DFT results

cubic Mg13O14Ti3 in Pm-3m, #221 / DD-RSH-CAM / computed excess of the least direct gap over the band gap by DD-RSH-CAM: 0.00 eV
monoclinic AsInO4 in P2/c, #13 / r2SCAN+rVV10 / density-of-states mass of the electrons: 0.23 mₑ / density-of-states mass of the holes: 8.30 mₑ / electrons' least distance to the next band, among the states near their edge: 3.29 eV / electron mass in the lightest direction: 0.21 mₑ / electron mass in the heaviest direction: 0.26 mₑ / distance from the electrons' edge to the other spin's: 0.00 eV